NbMnNi2Sb2 (space group #115) by r²SCAN+rVV10 => formation energy -0.32 eV/atom
ZrSn(BO3)2 (space group #148) by DFT-r2SCAN => formation energy -2.62 eV/atom
LiTlCaO3 (space group #44) by DFT-r2SCAN => formation energy -1.90 eV/atom
TaNbNi2Si2 (space group Pmn21) by DFT-PBE => formation energy -0.71 eV/atom
Sr2Cu3O4I2 (space group I4/mmm) by r²SCAN+rVV10 => formation energy -1.54 eV/atom
Sc3RuC4 (space group Immm) by DFT-PBE => formation energy -0.47 eV/atom
Sr2CaN6 (space group #12) by DFT-PBE => formation energy -0.47 eV/atom
ZrFeIr4 (space group I4/mmm) by DFT-r2SCAN => formation energy -0.57 eV/atom
ScBr3 (space group C2/c) by r²SCAN+rVV10 => formation energy -1.90 eV/atom [experiment: ScBr3 (R-3): formation enthalpy -743.1 kJ/mol (298 K)]
Li2InAlS4 (space group #111) by r²SCAN+rVV10 => formation energy -1.29 eV/atom
LuZnScTe4 (space group C2/m) by r²SCAN+rVV10 => formation energy -1.18 eV/atom
CsCu3Se3 (space group #223) by DFT-PBEsol => formation energy -0.45 eV/atom